rev-vdW-DF2//r2SCAN+rVV10 gives the reaction Al(NH3)* + 3 F* → Al vacancy + AlF3(NH3)(g) at a top Al atom (originally bonded to 6 F) on six-coordinate site of α-AlF$_3$(01$\bar{1}$2) (1.92 nm² slab cell) (remark: not checked against measurements; a state may be metastable) a ΔE$_{des}$ of the etch product of 4.83 eV. ωB97M-V//r2SCAN+rVV10 gives the reaction CdCl2* → Cd vacancy + CdCl2(g) at a top Cd atom (originally bonded to 7 F) on CdF$_2$(111) surface (1.50 nm² slab cell) (remark: not checked against measurements) a ΔE$_{des}$ of the etch product of 4.47 eV.